GaGePb (R-3m) by hybrid DFT (HSE06) → formation energy from the elements 0.23 eV per atom
Hg3Zn2Se2Te3 (R3m, rhombohedral) by DFT (r2SCAN) → formation energy from the elements -0.36 eV per atom
BaAu2Zn2 (I4/mmm, tetragonal) by PET-OMAD-S (machine-learned potential) → formation energy from the elements -0.46 eV per atom
FrLiHgTeSe (C2221) by DFT (PBEsol) → formation energy from the elements -0.82 eV per atom
RuB2 (Pmmn) by DFT (PBEsol) → formation energy from the elements -0.32 eV per atom
B2 cadmium oxide by DFT (PBEsol) → formation energy from the elements -0.71 eV per atom; vs experimental value: CdO (monteponite, Fm-3m): formation enthalpy -61.7 kcal/mol (298 K)
Y3RhGa3Si2 (P-62m, hexagonal) by SOGGA → formation energy from the elements -0.88 eV per atom
CaCu2Te2 (P-3m1, trigonal) by DFT (r2SCAN) → formation energy from the elements -0.74 eV per atom
Ga6P2As3Sb (P3m1, trigonal) by hybrid DFT (HSE06) (remark: doubtful: it includes the strain energy of another functional's geometry) → formation energy from the elements -0.40 eV per atom
Cd2Zn3S2Se3 (R3m) by hybrid DFT (HSE06) (remark: doubtful: it includes the strain energy of another functional's geometry) → formation energy from the elements -0.80 eV per atom
Mg4RhPd (P4/mmm) by AM05 (remark: doubtful: it includes the strain energy of another functional's geometry) → formation energy from the elements -0.41 eV per atom
SrY2P (R-3m, rhombohedral) by optB88-vdW → formation energy from the elements -0.75 eV per atom
SrAu5 (F-43m, cubic) by PET-MAD-S 1.6 (machine-learned potential) → formation energy from the elements -0.45 eV per atom
YSc4InN6 (Pm, monoclinic) by DFT (PBEsol) → formation energy from the elements -1.61 eV per atom
Y6Sb3AsSe2 (C2) by PET-OMat-S (machine-learned potential) → formation energy from the elements -1.45 eV per atom
HfPtAl (P63/mmc) by MS0 → formation energy from the elements -1.03 eV per atom
K2NiF4-type dicalcium silicate (I4/mmm, tetragonal) by DFT (PBEsol) → formation energy from the elements -3.06 eV per atom; vs experimental value: Ca2SiO4 (phase not stated): formation enthalpy -538 kcal/mol (298 K)
MgHgS2 (R-3m, rhombohedral) by PBEsol+D3(BJ) (remark: doubtful: it includes the strain energy of another functional's geometry) → formation energy from the elements -0.83 eV per atom
PdPt2As2 (R-3m, rhombohedral) by DFT (PBEsol) → formation energy from the elements -0.33 eV per atom
CaHgI2 (R-3m, rhombohedral) by PET-MAD-S 1.6 (machine-learned potential) → formation energy from the elements -1.44 eV per atom
ZrCuSi2 (P4/nmm, tetragonal) by optB88-vdW → formation energy from the elements -0.47 eV per atom
MgZr2In (Fm-3m, cubic) by DFT (LDA) → formation energy from the elements -0.13 eV per atom
La2NiC2 (I4/mmm) by DFT (PBEsol) → formation energy from the elements -0.01 eV per atom
CdBiP (I212121) by DFT (r2SCAN) → formation energy from the elements 0.00 eV per atom